r2SCAN gives In_Cd at the (111) intrinsic stacking fault in cadmium telluride (CdTe) in F-43m (charge +1) (remark: not checked against measurements) a segregation energy (on the site nearest the fault plane, negative if bound, from the side of the polar fault on which the guest's energy is lower) of 0.006 eV and a segregation energy (on the lowest site near the fault, negative if bound, from the side of the polar fault on which the guest's energy is lower) of 0.001 eV.
DD-PBE0 on HSE06 geometries gives an iron substitutional on silicon (Fe_Si) in 4H-silicon carbide (4H polytype, charge -1, spin 5/2, on the hexagonal site of Si, about C3v symmetry, nucleus: Si with 4 C at 1.85 to 1.90 Å, 3.08 Å from the atom with the most spin, mean of 3 alike) (remark: the isotropic part lacks core polarization) an isotropic ²⁹Si hyperfine coupling a of -3.21 MHz and an axial ²⁹Si hyperfine coupling b (A∥ = a + 2b) of -0.65 MHz.
RPBE//rev-vdW-DF2 gives MoO3_ads on molybdenum (110) (remark: the same calculation in rev-vdW-DF2 missed its lab check; some starts fell apart, so it may be short-lived) an adsorption energy (negative if bound) of -4.48 eV and a formation energy (against Mo(s), H2O(g) and H2(g)) of -1.94 eV.
HSE06 on r²SCAN geometries predicts that Bi-doped SiGe (F-43m, 6.25% of Si sites substituted, 1.5×10²¹ cm⁻³) (ordered alloy, periodic array of neutral dopants, at the undoped r2SCAN lattice, no spin-orbit coupling) (remark: this method missed its lab check) has an optical effective mass (undoped host with as many electrons in rigid bands) of 0.380 m_e and a unscreened plasma energy (undoped host with as many electrons in rigid bands) of 2.31 eV.
r²SCAN+rVV10 predicts that a single Mo adatom on Cu(100) with 0.25 ML Zn substituted into the top layer (remark: the added element's arrangement is assumed) has an energy change on exchange with a surface atom of -0.741 eV.
scalar-relativistic r²SCAN gives the isolated neutral Li–Zn diatomic system (lowest electronic state found, spin-unrestricted) a net number of unpaired spins (0.7 Å apart) of 1, a net number of unpaired spins (0.8 Å apart) of 1, a net number of unpaired spins (0.9 Å apart) of 1, a net number of unpaired spins (1 Å apart) of 1, a net number of unpaired spins (1.1 Å apart) of 1 and a net number of unpaired spins (1.2 Å apart) of 1.
PBEsol + Boltzmann transport with a constant mean free path predicts that Pd15P2 in R-3 (r2SCAN structure) (remark: the same calculation in r2SCAN missed its lab check; the mean Hall coefficient's sign depends on the scattering that is assumed) has an ordinary weak-field Hall coefficient at 295 K (negative if electron-like) (field along a) of 0.927 ×10⁻¹⁰ m³/C, an ordinary weak-field Hall coefficient at 295 K (negative if electron-like) (field along c) of -2.53 ×10⁻¹⁰ m³/C and an ordinary weak-field Hall coefficient at 295 K (negative if electron-like) (averaged over directions) of -0.225 ×10⁻¹⁰ m³/C.
HSE06-D3(BJ)//r²SCAN+rVV10 predicts that the reaction O-H* + HfI4 → O-HfI3* + HI on amorphous SiO2 with 4.1 OH per nm² (1.45 nm² cell) (remark: r2SCAN+rVV10 missed its lab check on barriers; one patch of a glass that a learned potential made; the slab has a lower form) has a transition-state energy (relative to the separated reactants) of -0.94 eV.